gas-phase reaction NbI5 → NbI4 + I / r²SCAN-D4//PBE0-D3(BJ) (remark: not checked against measurements) / reaction enthalpy at 298 K 139.8 kJ mol⁻¹
the gas-phase oxidative addition RhCp(CO) + HI → RhHCpI(CO) / PBE0-D3(BJ)//ωB97X-D3(BJ) (remark: the same calculation in ωB97M-V missed its lab check on transition metals' reaction enthalpies) / enthalpy of reaction at 298 K -213.8 kJ mol⁻¹
gas-phase addition reaction of WO2Cl2 with SiH4 giving W(SiH3O)(OH)Cl2 / PBE0-D3(BJ)//ωB97X-D3(BJ) (remark: not checked against measurements; strong spin-orbit coupling is left out) / enthalpy of reaction at 298 K 14.2 kJ mol⁻¹
the gas-phase ligand exchange ScBr3 + AlCl3 → ScBr2Cl + AlBrCl2 / r²SCAN-D4//ωB97X-D3(BJ) (remark: not checked against measurements) / enthalpy of reaction at 298 K 2.7 kJ mol⁻¹
SiH(CH3)3 + HCOOH → Si(CH3)3(OCHO) + H2 (gas-phase protonolysis) / r²SCAN-D4//ωB97X-D3(BJ) / enthalpy of reaction at 298 K -101.6 kJ mol⁻¹
gas-phase ligand exchange between WF6 and TiCl4 to form WClF5 and TiCl3F / r²SCAN-D4//ωB97X-D3(BJ) (remark: not checked against measurements) / enthalpy of reaction at 298 K 12.8 kJ mol⁻¹
gas-phase ligand exchange between BCl3 and AlH3 to form BHCl2 and AlH2Cl / PW6B95-D3(BJ)//ωB97X-D3(BJ) (remark: not checked against measurements) / enthalpy of reaction at 298 K -90.2 kJ mol⁻¹
insertion channel of the gas-phase SiH2 + Pt(CH3)2(CO)2 reaction leading to Pt(SiH2CH3)(CH3)(CO)2 / PBE0-D3(BJ)//ωB97X-D3(BJ) (remark: the same calculation in ωB97M-V missed its lab check on transition metals' reaction enthalpies) / enthalpy of reaction at 298 K -324.9 kJ mol⁻¹
gas-phase formation of Ir(SiH3)(CO)3 and SiH3Cl from IrCl(CO)3 and Si2H6 by silylation / CCSD(T)//ωB97X-D3(BJ) (remark: not checked against measurements) / enthalpy of reaction at 298 K -53.4 kJ mol⁻¹
gas-phase addition reaction of WOCl4 with N2H4 giving W(NH2NH)(OH)Cl4 / PBE0-D3(BJ)//ωB97X-D3(BJ) (remark: not checked against measurements) / enthalpy of reaction at 298 K -38.4 kJ mol⁻¹
the gas-phase ligand exchange Ga(CH3)3 + TiCl4 → Ga(CH3)2Cl + Ti(CH3)Cl3 / r²SCAN-D4//ωB97X-D3(BJ) (remark: not checked against measurements) / enthalpy of reaction at 298 K 10.5 kJ mol⁻¹
gas-phase reaction SiBr(CH3)3 → C2H6 + SiBrCH3 / ωB97M-V//PBE0-D3(BJ) (remark: not checked against measurements) / reaction enthalpy at 298 K 241.7 kJ mol⁻¹
gas-phase reaction SbF3 + H2O → SbF2(OH) + HF / PBE0-D3(BJ) (remark: not checked against measurements) / reaction enthalpy at 298 K 25.6 kJ mol⁻¹ / ΔS_rxn at 298 K and 1 bar 3 J/(mol K)
gas-phase reaction MoOF4 + SiCl(OSiH3)3 → Mo(OSi(OSiH3)3)ClF4, second reactant: a molecular model of a chloride; surface modeled: silica / PW6B95-D3(BJ)//ωB97X-D3(BJ) (remark: not checked against measurements) / enthalpy of reaction at 298 K -2.0 kJ mol⁻¹
gas-phase reaction HMe-amd → CH3NHC(CH3)N + CH3, HMe-amd: N,N'-dimethylacetamidine / RPBE//PBE0-D3(BJ) / reaction enthalpy at 298 K 283.6 kJ mol⁻¹
gas-phase reaction SeH(OMe) → Se + MeOH / ωB97M(2)//PBE0-D3(BJ) (remark: not checked against measurements) / reaction enthalpy at 298 K 98.1 kJ mol⁻¹